Simulation summary

PBE0@PBE run on HgPSe₃ [C2/m], under biaxial strain of -1% in the (001) plane finished: theoretical E_g^dir = 2.072 eV